Computed values

CaZnAsF in P4/nmm, temperature: 300 by r²SCAN+rVV10 → share of the heat-carrying phonons' scattering that is by four-phonon collisions at 300 K by the Boltzmann equation in r2SCAN 9 %, free path beyond which half of the heat is carried at 300 K by the Boltzmann equation in r2SCAN 14.5 nm
BaMg2Sb2 in #164 by r²SCAN+rVV10 → share of the heat-carrying phonons' scattering that is by four-phonon collisions at 300 K by the Boltzmann equation in r2SCAN 12 %, lattice thermal conductivity in its best direction at 300 K by the Boltzmann equation in r2SCAN 7.68 W/(m K)
LuSF in #129, temperature: 300 by r²SCAN → share of the heat-carrying phonons' scattering that is by four-phonon collisions at 300 K by the Boltzmann equation in r2SCAN 7 %, free path beyond which half of the heat is carried at 300 K by the Boltzmann equation in r2SCAN 17.6 nm
BaB2S4 in #97, temperature: 300 by r²SCAN → share of the heat-carrying phonons' scattering that is by four-phonon collisions at 300 K by the Boltzmann equation in r2SCAN 6 %, free path beyond which half of the heat is carried at 300 K by the Boltzmann equation in r2SCAN 21.0 nm
Ga2UO6 in #162, temperature: 300 by r²SCAN → share of the heat-carrying phonons' scattering that is by four-phonon collisions at 300 K by the Boltzmann equation in r2SCAN 3 %, free path beyond which half of the heat is carried at 300 K by the Boltzmann equation in r2SCAN 58.1 nm
PbPdF4 in #140, temperature: 300 by r²SCAN → share of the heat-carrying phonons' scattering that is by four-phonon collisions at 300 K by the Boltzmann equation in r2SCAN 14 %, free path beyond which half of the heat is carried at 300 K by the Boltzmann equation in r2SCAN 12.0 nm
CuGaGeS4 in #82, temperature: 300 by r²SCAN → share of the heat-carrying phonons' scattering that is by four-phonon collisions at 300 K by the Boltzmann equation in r2SCAN 16 %, free path beyond which half of the heat is carried at 300 K by the Boltzmann equation in r2SCAN 145.3 nm
Tl3LaCu2S4 in #12, temperature: 300 by r²SCAN+rVV10 → share of the heat-carrying phonons' scattering that is by four-phonon collisions at 300 K by the Boltzmann equation in r2SCAN 24 %, free path beyond which half of the heat is carried at 300 K by the Boltzmann equation in r2SCAN 2.5 nm
Cs3CuTiSe4 in #13, temperature: 300 by r²SCAN → share of the heat-carrying phonons' scattering that is by four-phonon collisions at 300 K by the Boltzmann equation in r2SCAN 16 %, free path beyond which half of the heat is carried at 300 K by the Boltzmann equation in r2SCAN 4.8 nm
KLaPdO3 in #12, temperature: 300 by r²SCAN → share of the heat-carrying phonons' scattering that is by four-phonon collisions at 300 K by the Boltzmann equation in r2SCAN 11 %, free path beyond which half of the heat is carried at 300 K by the Boltzmann equation in r2SCAN 32.0 nm
LaLuO2Te in #129, temperature: 300 by r²SCAN+rVV10 → share of the heat-carrying phonons' scattering that is by four-phonon collisions at 300 K by the Boltzmann equation in r2SCAN 10 %, free path beyond which half of the heat is carried at 300 K by the Boltzmann equation in r2SCAN 7.7 nm
Ir2S3 (iridium(III) sulfide) in #167, temperature: 300 by r²SCAN → share of the heat-carrying phonons' scattering that is by four-phonon collisions at 300 K by the Boltzmann equation in r2SCAN 3 %, free path beyond which half of the heat is carried at 300 K by the Boltzmann equation in r2SCAN 138.4 nm
Rb2Se in Pnma, temperature: 300 by r²SCAN → share of the heat-carrying phonons' scattering that is by four-phonon collisions at 300 K by the Boltzmann equation in r2SCAN 21 %, free path beyond which half of the heat is carried at 300 K by the Boltzmann equation in r2SCAN 3.7 nm
BeSc2S4 in #227, temperature: 300, grain: 50 by r²SCAN → share of the heat-carrying phonons' scattering that is by four-phonon collisions at 300 K by the Boltzmann equation in r2SCAN 5 %, free path beyond which half of the heat is carried at 300 K by the Boltzmann equation in r2SCAN 50.0 nm, share of the lattice thermal conductivity in r2SCAN at 300 K that is left in grains of 50 nm 48 %
TaBO4 (tantalum borate) in #141, temperature: 300 by r²SCAN → share of the heat-carrying phonons' scattering that is by four-phonon collisions at 300 K by the Boltzmann equation in r2SCAN 3 %, free path beyond which half of the heat is carried at 300 K by the Boltzmann equation in r2SCAN 186.9 nm
GaRhO3 in #194, temperature: 300, grain: 20 by r²SCAN → share of the heat-carrying phonons' scattering that is by four-phonon collisions at 300 K by the Boltzmann equation in r2SCAN 5 %, free path beyond which half of the heat is carried at 300 K by the Boltzmann equation in r2SCAN 105.4 nm
RaBe2N2 in I4/mcm, temperature: 300 by r²SCAN → share of the heat-carrying phonons' scattering that is by four-phonon collisions at 300 K by the Boltzmann equation in r2SCAN 11 %, free path beyond which half of the heat is carried at 300 K by the Boltzmann equation in r2SCAN 13.1 nm
NbBO4 in #141, temperature: 300, grain: 20 by r²SCAN → share of the heat-carrying phonons' scattering that is by four-phonon collisions at 300 K by the Boltzmann equation in r2SCAN 2 %, free path beyond which half of the heat is carried at 300 K by the Boltzmann equation in r2SCAN 109.1 nm
BaCdAsF in #129, temperature: 300 by r²SCAN+rVV10 → share of the heat-carrying phonons' scattering that is by four-phonon collisions at 300 K by the Boltzmann equation in r2SCAN 7 %, free path beyond which half of the heat is carried at 300 K by the Boltzmann equation in r2SCAN 35.3 nm
spinel CdSc2S4, temperature: 300, grain: 50 by r²SCAN → share of the heat-carrying phonons' scattering that is by four-phonon collisions at 300 K by the Boltzmann equation in r2SCAN 7 %, free path beyond which half of the heat is carried at 300 K by the Boltzmann equation in r2SCAN 112.0 nm, share of the lattice thermal conductivity in r2SCAN at 300 K that is left in grains of 50 nm 43 %
ZnCN2 (zinc cyanamide) in #36, temperature: 300 by r²SCAN → share of the heat-carrying phonons' scattering that is by four-phonon collisions at 300 K by the Boltzmann equation in r2SCAN 28 %, free path beyond which half of the heat is carried at 300 K by the Boltzmann equation in r2SCAN 35.1 nm
LaSeBr in Pnma, temperature: 300 by r²SCAN+rVV10 → share of the heat-carrying phonons' scattering that is by four-phonon collisions at 300 K by the Boltzmann equation in r2SCAN 19 %, free path beyond which half of the heat is carried at 300 K by the Boltzmann equation in r2SCAN 1.9 nm
LaThN2Br in P3m1, temperature: 300 by r²SCAN → share of the heat-carrying phonons' scattering that is by four-phonon collisions at 300 K by the Boltzmann equation in r2SCAN 12 %, free path beyond which half of the heat is carried at 300 K by the Boltzmann equation in r2SCAN 41.9 nm
SrMg2As2 in #164, temperature: 300, grain: 50 by r²SCAN+rVV10 → share of the heat-carrying phonons' scattering that is by four-phonon collisions at 300 K by the Boltzmann equation in r2SCAN 7 %, free path beyond which half of the heat is carried at 300 K by the Boltzmann equation in r2SCAN 39.8 nm, share of the lattice thermal conductivity in r2SCAN with dispersion forces at 300 K that is left in grains of 50 nm 52 %